Simulation summary

first intermediate in the aqueous cleavage of the Ge-Ge bond of Ge(GeH3)(OH)2-GeH3 (a cluster model of germanium) by F⁻, 1 further explicit water, etchant at 1 mol/L, associative path; at this point: adduct | B3LYP-D4/C-PCM | internuclear distance of the scissile Ge–Ge bond to the leaving group 2.445 angstrom | new Ge–F bond length 2.052 angstrom | angle of the new bond relative to the bond to the leaving group 86 °
intermediate in the aqueous oxidation of the Ge-Ge bond of Ge(OGeH3)2(GeH3)-GeH3 (a cluster model of germanium under its native oxide) by peracetic acid, 3 further explicit waters, etchant at 1 mol/L, multistep oxidation; at this point: adduct | B3LYP-D4/C-PCM | internuclear distance of the scissile Ge–Ge bond to the leaving group 2.450 angstrom
first intermediate in the aqueous oxidation of the Ge-Ge bond of GeH(GeH3)(OH)-GeH3 (a cluster model of germanium) by H2O2 with HCl, 3 further explicit waters, etchant at 1 mol/L, its parts already together, multistep oxidation; at this point: adduct | B3LYP-D4/C-PCM | internuclear distance of the scissile Ge–Ge bond to the leaving group 2.444 angstrom
first transition state in the aqueous oxidation of the Ge-Ge bond of Ge(GeH3)2(OH)-GeH3 (a cluster model of germanium) by H2O2 with F⁻, 3 further explicit waters, etchant at 1 mol/L, its parts already together, multistep oxidation; at this point: Ge-O forms and 2 H transfers | B3LYP-D4/C-PCM | internuclear distance of the scissile Ge–Ge bond to the leaving group 2.437 angstrom | modulus of the imaginary frequency ω_i 380 cm⁻¹ | germanium–oxygen separation along the forming bond 2.646 angstrom | forming bond–leaving group bond angle 77 °
the first intermediate in the aqueous cleavage of the Ge-Ge bond of Ge(GeH3)(OH)2-GeH3 (a cluster model of germanium) by water, 4 further explicit waters, in pure water, associative path; at this point: adduct | B3LYP-D4/C-PCM | internuclear distance of the scissile Ge–Ge bond to the leaving group 2.447 angstrom
aqueous Ge(OH)-Ge at a corner of a ten-atom cage cut from germanium and capped with H, as on a (111) face, before any attack on the bond shown by the dash | B3LYP-D4/C-PCM | internuclear distance of the scissile Ge–Ge bond to the leaving group 2.448 angstrom
second intermediate in the aqueous cleavage of the Ge-Ge bond of Ge(OH)F2-GeH3 (a cluster model of germanium) by OH⁻, 3 further explicit waters, etchant at 1 mol/L, associative path; at this point: with the bond broken and a new group on the center | B3LYP-D4/C-PCM | internuclear distance of the scissile Ge–Ge bond to the leaving group 4.186 angstrom